| Formula | Case | Method | Remark | Activation barrier (from the adsorbed state) [eV] | Transition-state energy (relative to the separated reactants) [eV] | Reverse barrier [eV] | Overall barrier (largest rise from any state to a later one) [eV] |
|---|---|---|---|---|---|---|---|
| otherwise H-saturated Si(001)(2×1) | reaction GeCl4(g) → GeCl3* + Cl* (dissociative adsorption) at the two atoms of one dimer (bare Si and bare Si), in-plane supercell area 2.36 nm² | HSE06-D3(BJ)//r²SCAN+rVV10 with a ωB97M-V cluster correction | r2SCAN+rVV10 missed its lab check on barriers | 0.28 | -0.26 | 3.21 | 0.28 |
| α-cristobalite SiO2(101) with 4.9 F per nm² | etch step (*O)2SiF2 + HF(g) → (*O)SiF3 + *OH (HF breaking the Si-O back bond; once the site has reacted with 1 HF), 1.63 nm² cell | HSE06-D3(BJ)//r²SCAN+rVV10 with a ωB97M-V cluster correction | r2SCAN+rVV10 missed its lab check on barriers | 1.16 | 1.00 | 1.17 | 1.16 |